{"formula": "low-density amorphous InGaZnO₄ (4.75 g/cm³) with one O atom replaced by Cl", "case": "at an O site originally bonded to Zn at 2.06 Å, In at 2.07 Å, In at 2.09 Å", "xc": "DD-PBE0", "remark": "a learned potential made the glass; not checked against measurements; one site in one model; includes a lasting rearrangement of the glass", "energy change on filling the oxygen vacancy from ½Cl₂ (charge 0 before and +1 after, Fermi level at the conduction band edge, negative if favourable) [eV]": -0.79}
{"formula": "nitrogen substituting for oxygen in amorphous gallium zinc oxide with Ga:Zn = 5:1", "case": "at an O site originally bonded to Ga at 1.81 Å, Ga at 1.92 Å, Zn at 2.02 Å", "xc": "r2SCAN meta-GGA", "remark": "a learned potential made the glass; not checked against measurements, and a related check on crystals missed; one site in one model", "energy change on filling the oxygen vacancy from ½N₂ (charge 0 before and -1 after, Fermi level at the conduction band edge, negative if favourable) [eV]": -0.35, "energy change on filling the oxygen vacancy from ½N₂ (charge +2 before and -1 after, Fermi level at the conduction band edge, negative if favourable) [eV]": -1.13}
{"formula": "fluorine substituting for oxygen in amorphous gallium zinc oxide with Ga:Zn = 2:1", "case": "at an O site originally bonded to Ga at 1.82 Å, Ga at 1.95 Å, Zn at 1.98 Å", "xc": "HSE06 hybrid DFT", "remark": "a learned potential made the glass; not checked against measurements; one site in one model", "energy change on filling the oxygen vacancy from ½F₂ (charge 0 before and +1 after, Fermi level at the conduction band edge, negative if favourable) [eV]": -3.88, "energy change on filling the oxygen vacancy from ½F₂ (charge +2 before and +1 after, Fermi level at the conduction band edge, negative if favourable) [eV]": -4.72}
{"formula": "Cl_O in amorphous In-Ga-Zn-O (In:Ga:Zn = 1:3:2)", "case": "at an O site originally bonded to Ga at 1.85 Å, In at 2.09 Å, In at 2.09 Å", "xc": "HSE06 hybrid DFT", "remark": "a learned potential made the glass; not checked against measurements; one site in one model", "energy change on filling the oxygen vacancy from ½Cl₂ (charge 0 before and +1 after, Fermi level at the conduction band edge, negative if favourable) [eV]": -0.86}
{"formula": "Cl_O in amorphous In-Ga-Zn-O (In:Ga:Zn = 5:1:3)", "case": "at an O site originally bonded to Zn at 1.99 Å, In at 2.05 Å, In at 2.09 Å", "xc": "HISS", "remark": "a learned potential made the glass; not checked against measurements; one site in one model; includes a lasting rearrangement of the glass", "energy change on filling the oxygen vacancy from ½Cl₂ (charge 0 before and +1 after, Fermi level at the conduction band edge, negative if favourable) [eV]": -2.20, "energy change on filling the oxygen vacancy from ½Cl₂ (charge +2 before and +1 after, Fermi level at the conduction band edge, negative if favourable) [eV]": -3.03}
{"formula": "chlorine substituting for oxygen in amorphous indium zinc oxide with In:Zn = 2:1", "case": "at an O site originally bonded to Zn at 1.87 Å, In at 2.04 Å, Zn at 2.05 Å", "xc": "r2SCAN meta-GGA", "remark": "a learned potential made the glass; not checked against measurements; one site in one model; includes a lasting rearrangement of the glass", "energy change on filling the oxygen vacancy from ½Cl₂ (charge 0 before and +1 after, Fermi level at the conduction band edge, negative if favourable) [eV]": -3.04, "energy change on filling the oxygen vacancy from ½Cl₂ (charge +2 before and +1 after, Fermi level at the conduction band edge, negative if favourable) [eV]": -3.41}